DFT results

Crystal & Symmetry & Case & Functional & Result \\
\hline
A15 V$_3$Pd & - & Ti substitutional on vanadium, 1 in 24 & rMS-RPBEl & DOS within ~0.4 eV of E$_F$ 1.248 states/eV per atom \\
intermetallic Ca$_3$Pt$_7$Al$_2$ & No. 12 & neutral Pt on the Ca site (20-fold site), 36-atom cell & DFT-r2SCAN & DOS within ~0.4 eV of E$_F$ 0.388 states/eV per atom \\
intermetallic Ag$_5$Cu$_2$ & No. 12 & neutral Ag on the Cu site, 35-atom cell & GAM & DOS within ~0.4 eV of E$_F$ 0.279 states/eV per atom \\
strontium palladium germanide (SrPd$_2$Ge$_2$) & No. 139 & K substitutional on Sr, 1 in 5 & AM05 & DOS within ~0.4 eV of E$_F$ 0.525 states/eV per atom \\
tantalum gallium boride (Ta$_5$GaB$_2$) & No. 69 & N substitutional on B, 1 in 8 & rMS-RPBEl & DOS within ~0.4 eV of E$_F$ 0.419 states/eV per atom \\
Ta2Mn3Ge & R-3m & neutral Ge vacancy, 24-atom cell & DFT-r2SCAN & DOS within ~0.4 eV of E$_F$ 0.820 states/eV per atom; spin polarization ratio near the Fermi energy -2.88 %; total spin moment per cell 20.61 μ_B; largest atomic spin magnetic moment 2.494 μ_B \\
intermetallic TiRhCu$_2$ & No. 139 & - & MGGAC & DOS within ~0.4 eV of E$_F$ 0.399 states/eV per atom \\
intermetallic Sc$_3$PtAu$_2$In$_3$ & No. 157 & Mg substitutional on In, 1 in 9 & DFT-r2SCAN & DOS within ~0.4 eV of E$_F$ 0.487 states/eV per atom \\